Relaxed structures from a DFT study of SiH2Cl2 adsorbed on hydroxylated MgO(111), with 13.1 bridging OH per nm²

They can include metastable forms and reference structures, such as a clean host or a free molecule. Learned potentials proposed many of the starting structures, and made any amorphous part.

A slab (Cl2H26Mg36O48Si), relaxed in r2SCAN+rVV10 with the first 36 atoms held:
113
Lattice="10.2758 0 0 -5.1379 8.8991 0 0 0 30" pbc="T T F"
H 0.854 1.482 5
H 5.992 1.482 5
H 3.423 2.966 5
H 8.561 2.966 5
H 0.854 4.449 5
H 5.992 4.449 5
H -1.714 5.932 5
H 3.423 5.932 5
H 0.854 7.415 5
H 5.992 7.415 5
H -1.714 8.898 5
H 3.424 8.898 5
O 0.855 1.48 5.954
O 5.993 1.48 5.954
O 3.424 2.963 5.954
O 8.562 2.963 5.954
O 0.855 4.446 5.954
O 5.993 4.446 5.954
O -1.714 5.929 5.954
O 3.424 5.929 5.954
O 0.855 7.412 5.954
O 5.993 7.412 5.954
O -1.714 8.896 5.954
O 3.424 8.896 5.954
Mg 2.567 1.48 7.016
Mg 7.705 1.48 7.016
Mg -0.002 2.963 7.016
Mg 5.136 2.963 7.016
Mg 2.567 4.446 7.016
Mg 7.705 4.446 7.016
Mg -0.002 5.93 7.016
Mg 5.136 5.93 7.016
Mg -2.57 7.413 7.016
Mg 2.567 7.413 7.016
Mg -0.002 8.896 7.016
Mg 5.136 8.896 7.016
O 4.282 1.482 8.233
O 9.418 1.477 8.225
O 1.714 2.964 8.227
O 6.85 2.969 8.237
O -0.859 4.45 8.24
O 4.277 4.447 8.233
O 1.702 5.93 8.243
O 6.849 5.93 8.237
O -0.856 7.411 8.241
O 4.277 7.412 8.231
O -3.422 8.889 8.237
O 1.711 8.897 8.232
Mg 0.859 1.474 9.443
Mg 8.556 2.944 9.427
Mg 0.868 4.443 9.436
Mg 5.981 4.443 9.444
Mg -1.715 5.937 9.444
Mg 5.983 7.417 9.444
Mg 3.428 0.007 9.45
Mg 5.991 1.483 9.457
Mg 3.426 2.964 9.456
Mg 3.421 5.932 9.457
Mg 0.861 7.422 9.454
Mg 3.423 8.893 9.452
O 5.139 0.006 10.649
O 2.568 1.482 10.648
O 7.706 1.485 10.646
O 0.009 2.949 10.612
O 5.128 5.929 10.642
O 5.14 8.893 10.647
O 5.138 2.974 10.665
O -2.562 4.475 10.678
O 2.557 4.452 10.664
O -0.036 5.927 10.718
O -2.548 7.382 10.686
O 2.563 7.413 10.66
Mg -0.847 4.343 11.757
Mg 6.785 5.935 11.82
Mg 1.707 0.014 11.891
Mg 6.859 0.008 11.894
Mg 4.269 1.493 11.913
Mg 9.416 1.469 11.885
Mg 1.709 2.975 11.876
Mg 6.847 2.957 11.91
Mg 4.287 4.447 11.911
Mg 1.73 5.936 11.91
Mg 4.287 7.419 11.91
Mg -0.834 7.483 11.865
O 0.85 1.509 12.929
O 5.987 1.48 12.94
O -1.71 2.981 12.884
O 3.402 2.985 12.945
O 0.763 4.506 12.948
O 6.039 4.479 12.934
O 3.432 5.929 12.943
O -4.247 7.391 12.901
O 0.848 7.415 12.935
O -1.714 8.892 12.916
O 3.427 8.897 12.941
H -0.488 5.591 13.54
O -1.419 5.933 13.644
H -1.542 3.046 13.832
H 8.615 0.056 13.893
H 0.826 1.5 13.886
H 6.01 1.498 13.895
H 3.379 2.93 13.898
H 0.748 4.172 13.856
H 6.062 4.513 13.889
H 3.441 5.938 13.898
H -4.137 7.456 13.855
H 0.855 7.523 13.885
H -1.84 8.796 13.864
Si -1.725 5.851 15.315
H 7.339 5.086 15.641
Cl -2.856 7.773 15.633
Cl -0.563 3.792 15.655
H -0.628 6.41 16.114

A slab (Cl2H26Mg36O48Si), relaxed in r2SCAN+rVV10 with the first 36 atoms held:
113
Lattice="10.2758 0 0 -5.1379 8.8991 0 0 0 30" pbc="T T F"
H 0.854 1.482 5
H 5.992 1.482 5
H 3.423 2.966 5
H 8.561 2.966 5
H 0.854 4.449 5
H 5.992 4.449 5
H -1.714 5.932 5
H 3.423 5.932 5
H 0.854 7.415 5
H 5.992 7.415 5
H -1.714 8.898 5
H 3.424 8.898 5
O 0.855 1.48 5.954
O 5.993 1.48 5.954
O 3.424 2.963 5.954
O 8.562 2.963 5.954
O 0.855 4.446 5.954
O 5.993 4.446 5.954
O -1.714 5.929 5.954
O 3.424 5.929 5.954
O 0.855 7.412 5.954
O 5.993 7.412 5.954
O -1.714 8.896 5.954
O 3.424 8.896 5.954
Mg 2.567 1.48 7.016
Mg 7.705 1.48 7.016
Mg -0.002 2.963 7.016
Mg 5.136 2.963 7.016
Mg 2.567 4.446 7.016
Mg 7.705 4.446 7.016
Mg -0.002 5.93 7.016
Mg 5.136 5.93 7.016
Mg -2.57 7.413 7.016
Mg 2.567 7.413 7.016
Mg -0.002 8.896 7.016
Mg 5.136 8.896 7.016
O 4.283 1.482 8.231
O 9.417 1.478 8.227
O 1.713 2.962 8.229
O 6.853 2.969 8.24
O 4.279 4.446 8.232
O -0.858 4.451 8.241
O 1.703 5.929 8.243
O 6.85 5.928 8.237
O -0.856 7.412 8.24
O 4.276 7.411 8.233
O -3.424 8.89 8.234
O 1.711 8.895 8.232
Mg 3.421 0.014 9.431
Mg 0.854 1.478 9.447
Mg 8.564 2.952 9.447
Mg 0.863 4.437 9.449
Mg 5.984 4.441 9.448
Mg -1.714 5.925 9.444
Mg 0.866 7.415 9.443
Mg 5.982 7.415 9.442
Mg 5.996 1.487 9.453
Mg 3.425 2.965 9.456
Mg 3.422 5.926 9.458
Mg 3.425 8.894 9.452
O 5.144 0.009 10.64
O 2.571 1.474 10.647
O 7.704 1.476 10.65
O 0.003 2.953 10.627
O 5.13 5.926 10.643
O 5.136 8.889 10.648
O 5.142 2.968 10.666
O 2.566 4.446 10.655
O -2.553 4.474 10.693
O -0.033 5.942 10.719
O -2.556 7.385 10.667
O 2.556 7.407 10.671
Mg -0.83 4.372 11.848
Mg 6.793 5.93 11.823
Mg -0.857 7.51 11.779
Mg 1.701 0.004 11.887
Mg 4.272 1.489 11.912
Mg 9.412 1.465 11.889
Mg 6.851 2.946 11.912
Mg 1.717 2.952 11.887
Mg 4.289 4.441 11.91
Mg 1.733 5.907 11.911
Mg 4.291 7.412 11.912
Mg 1.714 8.886 11.878
O 5.991 1.444 12.94
O 0.845 1.477 12.933
O 3.427 2.967 12.945
O 8.559 2.959 12.905
O 0.85 4.437 12.915
O 6.042 4.469 12.934
O 3.435 5.928 12.944
O -4.246 7.383 12.901
O -1.712 8.873 12.904
O 3.401 8.874 12.945
O 0.764 7.338 12.984
H -0.484 6.241 13.494
O -1.428 5.916 13.551
H 8.635 0.057 13.892
H 0.837 1.498 13.89
H 6.007 1.514 13.893
H 3.363 2.94 13.898
H -1.552 3.01 13.854
H 0.736 4.264 13.856
H 6.056 4.518 13.89
H 3.449 5.919 13.899
H -4.118 7.448 13.854
H 0.924 7.644 13.878
H -1.844 8.764 13.85
Si -1.711 5.784 15.227
H 7.321 5.039 15.467
Cl -0.591 3.786 15.668
Cl -2.864 7.707 15.657
H -0.583 6.41 15.934

A slab (Cl2H26Mg36O48Si), relaxed in r2SCAN+rVV10 with the first 36 atoms held:
113
Lattice="10.2758 0 0 -5.1379 8.8991 0 0 0 30" pbc="T T F"
H 0.854 1.482 5
H 5.992 1.482 5
H 3.423 2.966 5
H 8.561 2.966 5
H 0.854 4.449 5
H 5.992 4.449 5
H -1.714 5.932 5
H 3.423 5.932 5
H 0.854 7.415 5
H 5.992 7.415 5
H -1.714 8.898 5
H 3.424 8.898 5
O 0.855 1.48 5.954
O 5.993 1.48 5.954
O 3.424 2.963 5.954
O 8.562 2.963 5.954
O 0.855 4.446 5.954
O 5.993 4.446 5.954
O -1.714 5.929 5.954
O 3.424 5.929 5.954
O 0.855 7.412 5.954
O 5.993 7.412 5.954
O -1.714 8.896 5.954
O 3.424 8.896 5.954
Mg 2.567 1.48 7.016
Mg 7.705 1.48 7.016
Mg -0.002 2.963 7.016
Mg 5.136 2.963 7.016
Mg 2.567 4.446 7.016
Mg 7.705 4.446 7.016
Mg -0.002 5.93 7.016
Mg 5.136 5.93 7.016
Mg -2.57 7.413 7.016
Mg 2.567 7.413 7.016
Mg -0.002 8.896 7.016
Mg 5.136 8.896 7.016
O 4.282 1.482 8.231
O 9.418 1.478 8.227
O 1.712 2.962 8.227
O 6.852 2.97 8.24
O -0.86 4.449 8.239
O 4.278 4.446 8.231
O 1.704 5.93 8.24
O 6.85 5.93 8.24
O -0.859 7.413 8.24
O 4.277 7.411 8.231
O -3.422 8.888 8.239
O 1.712 8.898 8.231
Mg 3.427 0.008 9.441
Mg 0.855 1.479 9.445
Mg 8.562 2.951 9.442
Mg 0.865 4.44 9.442
Mg 5.98 4.44 9.444
Mg -1.716 5.931 9.446
Mg 0.867 7.42 9.443
Mg 5.981 7.415 9.441
Mg 5.996 1.485 9.456
Mg 3.423 2.964 9.454
Mg 3.418 5.929 9.456
Mg 3.423 8.897 9.454
O 5.144 0.006 10.641
O 2.57 1.476 10.645
O 0.004 2.953 10.625
O 5.124 5.927 10.641
O 5.138 8.892 10.644
O 7.707 1.486 10.656
O 5.138 2.969 10.661
O 2.561 4.447 10.656
O -2.559 4.478 10.692
O -0.035 5.934 10.691
O -2.55 7.377 10.703
O 2.561 7.414 10.66
Mg -0.821 4.383 11.808
Mg 6.763 5.909 11.822
Mg -0.796 7.477 11.82
Mg 1.701 0.013 11.868
Mg 6.865 0.001 11.905
Mg 4.274 1.482 11.895
Mg 9.417 1.483 11.897
Mg 1.709 2.965 11.898
Mg 6.846 2.954 11.912
Mg 4.268 4.435 11.905
Mg 1.72 5.927 11.912
Mg 4.28 7.418 11.895
O 0.855 1.479 12.931
O 5.984 1.47 12.938
O -1.714 3.003 12.9
O 3.416 2.952 12.944
O 0.82 4.465 12.901
O 6.006 4.458 12.932
O 3.436 5.931 12.938
O -4.246 7.395 12.911
O 0.838 7.407 12.931
O -1.718 8.851 12.913
O 3.436 8.897 12.944
H -2.315 7.001 13.582
O -1.839 6.147 13.701
H -1.576 3.076 13.849
H 0.685 4.383 13.849
H 8.602 0.033 13.898
H 3.318 0.052 13.866
H 0.88 1.433 13.887
H 5.989 1.482 13.893
H 3.372 2.948 13.898
H 6.031 4.513 13.886
H 3.424 5.935 13.893
H 0.777 7.412 13.885
H -4.275 7.529 13.865
Si -1.772 6.02 15.4
Cl -0.662 4.097 15.617
Cl -2.966 8.091 15.68
H -2.965 5.412 16.006
H -0.653 6.747 16.015

A slab (Cl2H26Mg36O48Si), relaxed in r2SCAN+rVV10 with the first 36 atoms held:
113
Lattice="10.2758 0 0 -5.1379 8.8991 0 0 0 30" pbc="T T F"
H 0.854 1.482 5
H 5.992 1.482 5
H 3.423 2.966 5
H 8.561 2.966 5
H 0.854 4.449 5
H 5.992 4.449 5
H -1.714 5.932 5
H 3.423 5.932 5
H 0.854 7.415 5
H 5.992 7.415 5
H -1.714 8.898 5
H 3.424 8.898 5
O 0.855 1.48 5.954
O 5.993 1.48 5.954
O 3.424 2.963 5.954
O 8.562 2.963 5.954
O 0.855 4.446 5.954
O 5.993 4.446 5.954
O -1.714 5.929 5.954
O 3.424 5.929 5.954
O 0.855 7.412 5.954
O 5.993 7.412 5.954
O -1.714 8.896 5.954
O 3.424 8.896 5.954
Mg 2.567 1.48 7.016
Mg 7.705 1.48 7.016
Mg -0.002 2.963 7.016
Mg 5.136 2.963 7.016
Mg 2.567 4.446 7.016
Mg 7.705 4.446 7.016
Mg -0.002 5.93 7.016
Mg 5.136 5.93 7.016
Mg -2.57 7.413 7.016
Mg 2.567 7.413 7.016
Mg -0.002 8.896 7.016
Mg 5.136 8.896 7.016
O 4.28 1.481 8.235
O 9.417 1.48 8.235
O 1.711 2.963 8.233
O 6.849 2.963 8.236
O -0.859 4.447 8.235
O 4.28 4.446 8.235
O 1.711 5.93 8.234
O 6.849 5.929 8.236
O -0.859 7.412 8.233
O 4.28 7.413 8.234
O -3.427 8.896 8.234
O 1.711 8.897 8.235
Mg 0.855 1.481 9.445
Mg 5.993 1.482 9.449
Mg 3.424 2.965 9.446
Mg 8.559 2.964 9.45
Mg 0.855 4.446 9.446
Mg -1.715 5.929 9.448
Mg 3.424 5.93 9.446
Mg 0.854 7.413 9.445
Mg 5.992 7.412 9.447
Mg -1.715 8.894 9.445
Mg 3.423 8.896 9.446
Mg 5.993 4.445 9.451
O 2.567 1.48 10.657
O 7.703 1.482 10.665
O 0.002 2.964 10.655
O 5.137 2.964 10.663
O 2.568 4.447 10.659
O 7.704 4.445 10.665
O -0.001 5.93 10.659
O 5.136 5.931 10.66
O -2.571 7.413 10.66
O 2.567 7.413 10.656
O -0.005 8.892 10.653
O 5.137 8.896 10.656
Mg 4.277 1.48 11.865
Mg 9.419 1.478 11.871
Mg 1.71 2.963 11.878
Mg 6.848 2.962 11.904
Mg -0.857 4.448 11.873
Mg 4.278 4.447 11.879
Mg 1.711 5.931 11.876
Mg 6.849 5.931 11.88
Mg -0.857 7.413 11.88
Mg 4.279 7.414 11.876
Mg -3.426 8.897 11.877
Mg 1.711 8.894 11.873
O 3.427 0.001 12.942
O 0.853 1.48 12.94
O 5.986 1.473 12.938
O -1.705 2.964 12.939
O 3.424 2.961 12.939
O 0.853 4.446 12.941
O 5.989 4.452 12.945
O -1.714 5.93 12.94
O 3.422 5.931 12.941
O 0.855 7.414 12.94
O 5.992 7.415 12.942
O 3.423 8.895 12.938
H 5.842 1.325 13.868
H 0.839 1.478 13.893
H -1.565 2.956 13.882
H 3.415 2.952 13.892
H 0.871 4.461 13.895
H 5.963 4.492 13.897
H -1.7 5.932 13.894
H 3.412 5.952 13.895
H 0.89 7.434 13.893
H 5.982 7.429 13.896
H -1.731 8.89 13.895
H 3.455 8.897 13.891
H 6.88 2.893 15.349
Cl 9.229 1.473 16.225
Cl 6.101 0.279 16.278
Si 7.253 1.964 16.428
H 7.064 2.518 17.78

A slab (Cl2H26Mg36O48Si), relaxed in r2SCAN+rVV10 with the first 36 atoms held:
113
Lattice="10.2758 0 0 -5.1379 8.8991 0 0 0 30" pbc="T T F"
H 0.854 1.482 5
H 5.992 1.482 5
H 3.423 2.966 5
H 8.561 2.966 5
H 0.854 4.449 5
H 5.992 4.449 5
H -1.714 5.932 5
H 3.423 5.932 5
H 0.854 7.415 5
H 5.992 7.415 5
H -1.714 8.898 5
H 3.424 8.898 5
O 0.855 1.48 5.954
O 5.993 1.48 5.954
O 3.424 2.963 5.954
O 8.562 2.963 5.954
O 0.855 4.446 5.954
O 5.993 4.446 5.954
O -1.714 5.929 5.954
O 3.424 5.929 5.954
O 0.855 7.412 5.954
O 5.993 7.412 5.954
O -1.714 8.896 5.954
O 3.424 8.896 5.954
Mg 2.567 1.48 7.016
Mg 7.705 1.48 7.016
Mg -0.002 2.963 7.016
Mg 5.136 2.963 7.016
Mg 2.567 4.446 7.016
Mg 7.705 4.446 7.016
Mg -0.002 5.93 7.016
Mg 5.136 5.93 7.016
Mg -2.57 7.413 7.016
Mg 2.567 7.413 7.016
Mg -0.002 8.896 7.016
Mg 5.136 8.896 7.016
O 6.854 0.004 8.232
O 4.279 1.483 8.229
O 9.417 1.48 8.233
O 1.707 2.962 8.233
O 6.851 2.97 8.242
O -0.862 4.447 8.242
O 4.278 4.447 8.234
O 1.707 5.931 8.233
O 6.851 5.923 8.242
O -0.858 7.413 8.233
O 4.279 7.41 8.229
O -3.422 8.889 8.232
Mg 3.422 0.009 9.447
Mg 0.866 1.471 9.44
Mg 8.555 2.957 9.438
Mg 0.872 4.447 9.435
Mg -1.721 5.936 9.438
Mg 0.866 7.422 9.44
Mg 3.422 8.884 9.447
Mg 5.989 1.484 9.454
Mg 3.423 2.961 9.458
Mg 5.978 4.447 9.456
Mg 3.423 5.932 9.458
Mg 5.989 7.409 9.454
O 5.148 0.01 10.627
O -5.128 8.883 10.628
O 2.559 1.478 10.652
O 7.719 1.516 10.677
O -0.022 2.958 10.656
O 5.135 2.963 10.655
O -2.552 4.446 10.727
O 2.558 4.447 10.654
O -0.022 5.935 10.656
O 5.135 5.93 10.656
O -2.557 7.377 10.677
O 2.559 7.415 10.652
Mg 9.446 1.423 11.802
Mg -0.799 4.447 11.767
Mg -0.83 7.47 11.801
Mg 1.708 0.01 11.919
Mg 4.281 1.474 11.92
Mg 1.718 2.95 11.909
Mg 6.807 2.954 11.891
Mg 4.255 4.447 11.894
Mg 1.718 5.943 11.909
Mg 6.808 5.939 11.891
Mg 4.281 7.419 11.92
Mg 1.708 8.882 11.919
O 8.564 0.028 12.888
O 0.8 1.503 12.923
O 6.013 1.485 12.948
O 3.422 2.962 12.943
O 0.821 4.447 12.898
O 5.982 4.446 12.922
O 3.422 5.931 12.943
O -4.262 7.408 12.948
O 0.8 7.39 12.923
O -1.712 8.865 12.888
O -1.781 3.167 13.292
O -1.781 5.724 13.292
H 8.623 0.167 13.845
H -1.652 8.725 13.845
H 0.635 1.447 13.87
H 6.065 1.414 13.902
H 3.387 2.876 13.895
H 0.863 4.447 13.854
H 5.803 4.446 13.862
H 3.387 6.016 13.895
H 0.632 7.446 13.87
H -4.21 7.479 13.902
H 8.671 2.369 14.018
H -1.601 6.522 14.018
Si -1.814 4.445 14.404
H -0.591 4.446 15.209
H 7.252 4.446 15.237
Cl 8.937 1.514 15.493
Cl -1.334 7.38 15.492
